[r2SCAN] V9Fe3Ga4 (Pm), dilute Pt solute: Pt solution enthalpy = -1.50 eV, enthalpy of solution of Pt at saturation = 0.31 eV, volume change per Pt solute atom = 3.5 Å3
[r2SCAN] Ti2Si (I4/mcm), dilute Pt solute: Pt solution enthalpy = -1.36 eV, enthalpy of solution of Pt at saturation = 1.41 eV, volume change per Pt solute atom = 5.4 Å3
[r2SCAN] Hf4ZrN5 (I4/m), dilute Pt solute: Pt solution enthalpy = 2.43 eV, enthalpy of solution of Pt at saturation = 3.31 eV, volume change per Pt solute atom = 17.6 Å3
[r2SCAN] Hf6N5 (C2/m), dilute Pt solute: Pt solution enthalpy = 1.63 eV, enthalpy of solution of Pt at saturation = 3.88 eV, volume change per Pt solute atom = 5.2 Å3
[r2SCAN] Fe2Ir3 (R-3m), dilute Pt solute: Pt solution enthalpy = -0.48 eV, enthalpy of solution of Pt at saturation = -0.17 eV, volume change per Pt solute atom = 3.2 Å3
[r2SCAN] Ti2TaC2 (C2/c), dilute Pt solute: Pt solution enthalpy = 1.86 eV, enthalpy of solution of Pt at saturation = 3.83 eV, volume change per Pt solute atom = -2.7 Å3
[r2SCAN] C49 hafnium disilicide (Cmcm), dilute Pt solute: Pt solution enthalpy = -1.20 eV, enthalpy of solution of Pt at saturation = 0.58 eV, volume change per Pt solute atom = 1.8 Å3
[r2SCAN] Ti2GeSi3 (C2221), dilute Pt solute: Pt solution enthalpy = -0.18 eV, enthalpy of solution of Pt at saturation = 1.44 eV, volume change per Pt solute atom = -1.0 Å3
[r2SCAN] MnFeCo2 (P4/mmm), dilute Pt solute: Pt solution enthalpy = -0.87 eV, enthalpy of solution of Pt at saturation = 0.35 eV, volume change per Pt solute atom = 8.2 Å3
[r2SCAN] FeCo3 (Pm-3m), dilute Pt solute: Pt solution enthalpy = -0.41 eV, enthalpy of solution of Pt at saturation = 0.05 eV, volume change per Pt solute atom = 5.2 Å3
[r2SCAN] CoIr8 (I4/mmm), dilute Pt solute: Pt solution enthalpy = 0.03 eV, enthalpy of solution of Pt at saturation = 0.50 eV, volume change per Pt solute atom = 4.1 Å3
[r2SCAN] ScZr5N6 (C2/m), dilute Pt solute: Pt solution enthalpy = 2.09 eV, enthalpy of solution of Pt at saturation = 2.95 eV, volume change per Pt solute atom = 17.3 Å3
[r2SCAN] FeIr4 (I4/m), dilute Pt solute: Pt solution enthalpy = 0.01 eV, enthalpy of solution of Pt at saturation = 0.32 eV, volume change per Pt solute atom = 1.1 Å3